Calculated properties

Ge2Si (Pmm2), P-on-Si substitution (P_Si) (site 1 of 4), site fraction 1/16
functional: r2SCAN
remark: doubtful
substitution energy: 0.57 eV

BaAgTeF (P4/nmm), Li substituting for Ag, 1 in 8
functional: r2SCAN+rVV10
substitution energy: -1.62 eV

RuSeTe (P21/c), Bi-on-Te substitution (Bi_Te), site fraction 1/8
functional: HSE06
remark: doubtful: it includes the strain energy of another functional's geometry
substitution energy: 1.44 eV

Au2AgIn2Sn (P-4m2), Pd-on-Sn substitution (Pd_Sn), site fraction 1/4
functional: vdW-DF2
remark: doubtful: it includes the strain energy of another functional's geometry
substitution energy: -0.11 eV

La2Cu4Ge3As (P4mm), Zn-on-Ge substitution (Zn_Ge) (site 1 of 3), site fraction 1/9
functional: r2SCAN
substitution energy: 0.71 eV

Sr2ZnTeO6 (C2/m), Ag-on-Zn substitution (Ag_Zn), site fraction 1/4
functional: SevenNet-0+D3(BJ) (machine-learned potential)
substitution energy: 3.38 eV

chalcopyrite AgAlSe2 (I-42d), Pb substituting for Al, 1 in 10
functional: PET-OMat-S+D3(BJ) (machine-learned potential)
substitution energy: 1.96 eV

YAgS2 (P3m1), Zn substituting for Ag, 1 in 9
functional: PBEsol
substitution energy: 0.49 eV

open-framework silicon (Si24) (Cmcm), substitutional F (F_Si) (site 2 of 3), site fraction 1/36
functional: LDA
remark: doubtful: it includes the strain energy of another functional's geometry
substitution energy: -1.34 eV

Bi2S3O12 (C2/c), Nb-on-S substitution (Nb_S) (site 1 of 2), site fraction 1/6
functional: PBEsol
substitution energy: -1.33 eV

Ti2Ni3CuAl2 (P3m1), Ag-on-Ni substitution (Ag_Ni) (next to 3 Al, 1 Cu, 3 Ni and 4 Ti), site fraction 1/12
functional: HSE06
substitution energy: 1.65 eV

calcium orthostannate (Pbam), P-on-Sn substitution (P_Sn), site fraction 1/4
functional: MACE-MPA-0 (machine-learned potential)
substitution energy: 0.99 eV